DFT results

DFT (r2SCAN) gives InCsBr3 (space group Fm-3m) an ε∞ (r2SCAN) of 5.50.

r2SCAN, from the optical spectrum predicts that SnInAg (space group Fmmm) has an intraband plasma energy ħω_p of 7.27 eV.

hybrid DFT (HSE06) gives GaAsCl8 (space group P-4) a computed Eg of 2.68 eV.

hybrid DFT (HSE06) predicts that BeOHF (space group Pmn21) has a computed min. direct gap of 9.56 eV, a ρ of 2.57 g/cc and an energy above the convex hull of competing phases of 94 meV/atom.

PBEsol with the coupling to phonons gives Pt2CoCaSi2 (space group Cmmm) a linear specific heat coefficient of 7.18 mJ/(mol K²).

r2SCAN, harmonic predicts that Al6B19O30N5 (space group R3m) has a r2SCAN wavenumber of the lowest Γ-point optical phonon (negative when imaginary) of 106 cm⁻¹, a max. phonon frequency at q = 0 (r2SCAN, without NAC) of 1277 cm⁻¹, a lowest r2SCAN phonon frequency at zone-boundary points q = G/2 (negative if imaginary) of 54 cm⁻¹, a softest unstable phonon frequency calculated with the r2SCAN functional (negative, or 0 if there is none) of 0 cm⁻¹, a max. phonon freq. (r2SCAN) of 1279 cm⁻¹ and a first moment of the normalized r2SCAN phonon density of states of 693 cm⁻¹.

DFT (r2SCAN) gives SnRu3C (space group Pm-3m) a mean atomic volume of 13.4 Å³ per atom.

DFT (r2SCAN) predicts that Ag2SrBr4 (space group I4/mmm) has a mean atomic volume of 29.3 Å³ per atom.